Calculated properties

DD-RSH-CAM gives WBaSe$_4$ in No. 141 (under biaxial strain of -1% in the (001) plane) a theoretical energy band gap of 2.17 eV. AM05+SOC predicts that GaInZrY in No. 99 (cell parameters taken from ScZrInGa) has a theoretical energy band gap of 0.00 eV. GGA-PBEsol gives AlGaNAs in No. 160 (+1.2% shear deformation between [0001] and [11$\bar{2}$0]) a ρ(300 K) of 48.6 micro-ohm cm. r²SCAN predicts that Sr2CrO2Cl2 in I4/mmm (remark: not the ground state; doubtful) has an electron band mass of 0.75 m_0. HSE gives SnRh$_3$ in No. 194 a D(E) averaged from about 0.2 eV below to about 0.2 eV above E$_F$ of 0.506 states/eV per atom. PET-MAD-S 1.6+D3(BJ) (machine-learned potential) predicts that Zn$_5$BeSSe$_5$ in No. 6 (P = 1 GPa) has a V/N of 20.6 A^3/atom. GGA-PBEsol predicts that FeRh3Al2 in P4/mmm (remark: without LO-TO splitting) has a maximum zone-center phonon frequency (no LO-TO splitting) of 383 cm-1. rev-vdW-DF2 predicts that ScTeSe in No. 8 (remark: doubtful: it includes the strain energy of another functional's geometry) has a ΔH$_{mix}$ relative to ScSe$_2$ (C2/m) and ScTe$_2$ (C2/m) of 29.03 meV/atom.